Formula  Symmetry  Functional  Result  experiment
orthorhombic La4ZnSn3  No. 25  DFT-r2SCAN  max. atomic-sphere spin moment m_s 0.28 μB  -
monoclinic MnPa2SeS4  No. 12  DFT-r2SCAN  max. atomic-sphere spin moment m_s 4.29 μB  -
rhombohedral Ba3CeScS6  No. 167  r²SCAN+rVV10  max. atomic-sphere spin moment m_s 0.97 μB  -
rhombohedral cobalt hexafluorozirconate  -  r²SCAN+U  max. atomic-sphere spin moment m_s 2.66 μB  -
NiCo2O4  Imma  r²SCAN+U  max. atomic-sphere spin moment m_s 1.63 μB  -
tetragonal Ni9AlSn2  No. 123  DFT-r2SCAN  max. atomic-sphere spin moment m_s 0.50 μB  -
orthorhombic MnGa2O4 (manganese gallate)  No. 74  r²SCAN+U  max. atomic-sphere spin moment m_s 4.17 μB; energy of the most stable non-altermagnetic spin configuration with respect to the most stable altermagnetic one -5.5 meV per magnetic atom  MnGa2O4 (spinel, Fd-3m): ordered moment 3.6 μB (for Mn, Mn2+ on tetrahedral A sites, neutron diffraction)
monoclinic La2MoCrC3  No. 8  DFT-r2SCAN  max. atomic-sphere spin moment m_s 1.39 μB  -
cubic TiCoCuIn  No. 216  DFT-r2SCAN  max. atomic-sphere spin moment m_s 1.56 μB  -
tetragonal NpRh2Si2  No. 139  DFT-r2SCAN  max. atomic-sphere spin moment m_s 3.64 μB  -
K3Pa2PuSe6  C2/m  r²SCAN+rVV10  max. atomic-sphere spin moment m_s 5.16 μB  -
rhombohedral ordered Ta0.5Nb0.5VO3  No. 146  r²SCAN+U  max. atomic-sphere spin moment m_s 2.01 μB  -